DFT results

Compound; Symmetry; Functional; Total magnetic moment per atom [μB per atom]
CoCuPt8; Cmmm; HSEsol; 0.55
Mn3PtN; P-4m2; DFT-r2SCAN; 0.00